| compound | symmetry | system | method | density of states N(E) averaged over approximately E$_{F}$ ± 0.4 eV [states/eV per atom] |
|---|---|---|---|---|
| rhombohedral BaLa$_{2}$Co | #160 | - | DFT-PBEsol | 1.040 |
| tetragonal SrPd$_{2}$GaSi | #129 | - | DFT-HSE06 | 0.454 |
| tetragonal PtAg$_{5}$ | #123 | - | rSCAN | 0.330 |
| PdRu | P-3m1 | 4 + 4 superlattice | DFT-PBEsol | 1.221 |
| monoclinic VWIr$_{4}$ | #13 | 2 + 2 superlattice | DFT-HSE06 | 0.665 |
| tetragonal CaPd$_{2}$GeSi | #107 | - | DFT-PBEsol | 0.518 |
| RuBC | P21/m | 2 + 2 superlattice | revTPSS | 0.416 |
| orthorhombic NbVCr$_{4}$ | #51 | 2 + 2 superlattice | DFT-r2SCAN | 1.103 |